Pd3Ge in Pm-3m; revTPSS (remark: doubtful); density of states within about 0.2 eV of the Fermi energy 0.278 states/eV per atom
elemental iron in Im-3m; r2SCAN meta-GGA; density of states within about 0.2 eV of the Fermi energy 0.877 states/eV per atom; ⟨vF⟩ 3.873 10⁵ m/s; spin polarization P close to the Fermi level -7.58 %; maximum local spin moment 2.443 Bohr magnetons [observed: ordered moment 2.2 μB (for Fe, polarized neutron diffraction)]
Pb5C4Ge in R3m; PBE+rVV10L; density of states within about 0.2 eV of the Fermi energy 0.189 states/eV per atom
Nb4VC2N3 in P-6m2; r2SCAN meta-GGA; density of states within about 0.2 eV of the Fermi energy 0.495 states/eV per atom
ZrWS2 in Pmm2, -2% uniaxial strain along [010]; DFT (PBE); density of states within about 0.2 eV of the Fermi energy 0.519 states/eV per atom; ⟨vF⟩ 4.708 10⁵ m/s; uniaxial stress (tension positive) -4.862 GPa
IrPtO4 in P-3m1, +1.6% biaxial strain in the (0001) plane; WC; density of states within about 0.2 eV of the Fermi energy 0.462 states/eV per atom
AgIn in P4/mmm, +1% biaxial strain in the (110) plane; DFT (PBEsol); density of states within about 0.2 eV of the Fermi energy 0.333 states/eV per atom; ⟨vF⟩ 12.40 10⁵ m/s; strain energy Es 0.769 meV/atom; ⟨σ∥⟩ (tension positive) 0.771 GPa
BaCaNb2O6 in P4/mmm, -1.5% biaxial strain in the (110) plane; DFT (PBEsol); density of states within about 0.2 eV of the Fermi energy 0.236 states/eV per atom; strain energy Es 5.811 meV/atom; ⟨σ∥⟩ (tension positive) -4.710 GPa